Task: estimate the LDA result for Sc8As3Se4 (space group C2/m).
Answer: density of states within about 0.4 eV of the Fermi energy 0.500 states/eV per atom

Task: estimate the LDA result for CsAgF3 (space group I4/mcm).
Answer: density of states within about 0.4 eV of the Fermi energy 0.253 states/eV per atom

Task: estimate the HSE06 result for WMo2CrN4 (space group P-6m2).
Answer: density of states within about 0.4 eV of the Fermi energy 0.395 states/eV per atom

Task: estimate the HSE12s result for a neutral Mg vacancy (site 2 of 2) in Ca2Mg5As3N2 (space group I4/mmm) (24-atom cell).
Answer: density of states within about 0.4 eV of the Fermi energy 0.574 states/eV per atom

Task: estimate the HSE06 result for a neutral silver-on-phosphorus antisite in RhAgP2O8 (space group P-1) (36-atom simulation cell).
Answer: density of states within about 0.4 eV of the Fermi energy 0.010 states/eV per atom, total magnetization of the cell 2 Bohr magnetons and maximum atom-resolved spin moment 0.767 Bohr magnetons

Q: What does LDA give for tellurium-site antimony (site 6 of 7) in Nb2W2SeTe7 (space group P3m1) (substitution level 1/21)?
A: The density of states within about 0.4 eV of the Fermi energy is 0.544 states/eV per atom.

Task: estimate the PBEsol result for a neutral C interstitial in HfTa4VC4 (space group P2/m) (30-atom cell) (remark: doubtful: it relaxed to a cell whose proportions differ from the given one's by over 8%).
Answer: density of states within about 0.4 eV of the Fermi energy 0.378 states/eV per atom

Q: What does r2SCAN give for a neutral titanium-on-molybdenum antisite (site 1 of 4) in TiNbMo6 (space group Amm2) (32-atom simulation cell)?
A: The density of states within about 0.4 eV of the Fermi energy is 0.705 states/eV per atom.